crystal & system & method & remark & log10 of the rate constant of crossing the barrier in s⁻¹ (400 °C) & log10 of the rate constant of crossing the barrier in s⁻¹ (600 °C) & log10 of the rate constant of crossing the barrier in s⁻¹ (800 °C) & log10 of the rate constant of crossing the barrier in s⁻¹ (1000 °C) \\
\hline
stepped silicon (001)-(2×1) surface, rebonded SB edge structure, all other surface sites capped by Cl & reaction Cl* + H* → HCl(g) (recombinative desorption) at two neighbouring rebonded atoms at a step's foot (Si-Cl and Si-H), 4.73 nm² surface cell & transition-state theory on HSE06-D3(BJ)//r²SCAN+rVV10 with a ωB97M-V cluster correction & r2SCAN+rVV10 missed its lab check on barriers; the products lie above the transition state; the saddle may be that of another motion & -8.0 & -2.9 & 0.3 & 2.6 \\